Simulation summary

IrAs3 in Im-3, Sb substituting for As, 1 in 24
functional: HSE
substitutional energy: 0.49 eV

V5S8 in C2/m, Mo substituting for V (site 2 of 3), 1 in 10
functional: vdW-DF2
remark: doubtful: it includes the strain energy of another functional's geometry
substitutional energy: 0.24 eV

La6In2Sb, (10-10) film, about 8 Å thick (on the ordered crystal's own axes)
functional: GGA-PBEsol
unit-cell parameter a: 4.378 angstrom
lattice constant b: 8.709 angstrom
average nearest-neighbor distance: 3.232 angstrom
distance between the outermost atomic planes: 5.470 angstrom

AgTaSe3 in Cmcm, orthorhombic
functional: MS-PBEl
D(E) averaged from about 0.4 eV below to about 0.4 eV above E_F: 0.097 states/eV per atom